First-principles data

InAlN2 [Pmma] by rev-vdW-DF2 => V/N 17.0 Å³ per atom
MoTeO4 [Cmmm] by DFT-PBEsol => density of states within about 0.2 eV of the Fermi energy 0.282 states/eV per atom, spin polarization near EF 88.33 %
NbTi2HfO8 [Imm2] by r2SCAN+rVV10 => density of states within about 0.4 eV of the Fermi energy 0.349 states/eV per atom, spin polarization near EF 61.78 %, highest spin magnetic moment among all atomic sites 0.353 Bohr magnetons
Eu5Dy5Ge6 [Amm2] by PBE+U => V/N 28.2 Å³ per atom
ScGa2N3 [Cm] by PET-MAD-S 1.6 (machine-learned potential) (remark: without LO-TO splitting) => ω_max(Γ) 713 cm⁻¹
SiGa [P63/mmc] by DFT (LDA) => V/N 17.2 Å³ per atom
ScTi6Mo [P-6m2] by DFT-PBEsol => E_f 0.10 eV/atom
MoW3Se8 [Pmm2], P = 6 GPa by GFN1-xTB (tight binding) (remark: doubtful) => conduction-band effective mass 0.48 mₑ
MgGeN2 [R3m] by PET-OMAD-S (machine-learned potential) => B0 137 GPa
Ge4ScBi3Te10 [Pm], (001) plane strained biaxially by +0.75% by DFT-r2SCAN => V/N 33.0 Å³ per atom
Hg3Cd5Te8 [Pm], (010) plane strained biaxially by +1.5% by PET-OMAD-S (machine-learned potential) => E_strain 2.775 meV per atom, mean biaxial stress (tension positive) 0.874 GPa
SnAuZnLi [F-43m], P = 3 GPa by DFT (LDA) => density of states within about 0.2 eV of the Fermi energy 0.211 states/eV per atom, Fermi-surface average of vF 11.04 10⁵ m/s